{"formula": "AlI3 adsorbed on Al-terminated Al3Ta(110) precovered with 8.6 Cl per nm²", "case": "cell cross-section 1.4 nm^2", "xc": "rev-vdW-DF2", "remark": "the surface itself rearranges; the layer rearranges into a lower form than its reference; the layer has a lower arrangement that the search missed; may include a further rebuilding of the surface", "aluminum–iodine bond length in the adsorbate [Å]": 2.52}